Simulation summary

Crystal  System  Functional  Remark  Result
amorphous InGaZnO₄  O atom (bonded to 1 In, 1 Ga and 1 Zn; 3.02 Å from the defect) at an O vacancy holding one H (charge +1; as H on metal; the missing O was bonded to 2 In and 2 Zn; nearest metals In at 2.0 Å, Zn at 2.2 Å, Zn at 2.2 Å, In at 2.6 Å and Zn at 3.2 Å)  LAK on r2SCAN geometries  such values missed their lab check; a learned potential made the glass  C_Q (e²qQ/h) of ¹⁷O 3.06 MHz
amorphous SiO₂ with 4.1 OH groups/nm²  Si atom (in C7H9O2Si; bonded to 2 O and C, and to O of the surface) of the adsorbed product of the step O-SiPh(OMe)2* + H2O → O-SiPh(OH)(OMe)* + MeOH (earlier: SiPh(OMe)3 binds at O-H and loses OMe as MeOH), coverage 0.69 × 10¹⁴ cm⁻²  r2SCAN ΔSCF on r2SCAN+rVV10 geometries  not checked against measurements; one small patch, and a learned potential made the glass; the surface is metastable, as it has a lower form; the product may have lower forms  core-level Si 2p3/2 binding-energy shift (relative to Si bonded to 3 O and C in gaseous SiPh(OMe)3) 0.88 eV; initial-state part of the Si 2p3/2 shift (relative to Si bonded to 3 O and C in gaseous SiPh(OMe)3) 1.40 eV; final-state (screening) part of the Si 2p3/2 shift (relative to Si bonded to 3 O and C in gaseous SiPh(OMe)3) -0.52 eV
amorphous HfO₂ with 6.7 OH groups/nm²  C atom (bonded to 2 H, C and I) of intact adsorbed EtI, coverage 0.84 × 10¹⁴ cm⁻²  r2SCAN ΔSCF on r2SCAN+rVV10 geometries  not checked against measurements; one small patch, and a learned potential made the glass  core-level C 1s binding-energy shift (relative to C bonded to 2 H, C and I in gaseous EtI) -1.33 eV; initial-state part of the C 1s shift (relative to C bonded to 2 H, C and I in gaseous EtI) -0.05 eV; final-state (screening) part of the C 1s shift (relative to C bonded to 2 H, C and I in gaseous EtI) -1.28 eV
clean Si(111)-2×2 with adatoms  reaction SiH3Cl(g) → SiH3* + Cl* (dissociative adsorption; SiH3 goes to the Si rest atom and Cl to the Si adatom) at an adatom and the nearest rest atom (bare Si and bare Si), 1.54 nm² cell  r2SCAN+rVV10  -  Si-Si distance at the transition state (a bond that the reaction forms) 2.90 Å; TS bond length of the new Cl-Si bond 2.92 angstrom; TS bond length of the scissile Si-Cl bond 2.18 angstrom
amorphous Ga-Zn-O with Ga:Zn = 2:1  O atom (bonded to 3 Ga; 2.38 Å from the defect) at an O vacancy (charge +2; the missing O was bonded to 3 Ga; nearest metals Ga at 2.2 Å, Ga at 2.2 Å, Ga at 2.8 Å, Ga at 3.3 Å and Zn at 3.4 Å)  r²SCAN  not checked against measurements; a learned potential made the glass; includes a lasting rearrangement of the glass; without the cell's charged background, about 0.2 eV higher per unit of positive charge; with the core hole its sign may differ  initial-state ΔBE(O 1s) vs. the O mean in the defect-free film 0.96 eV; O 1s BE shift (initial state only, same atom, defective minus pristine) 0.32 eV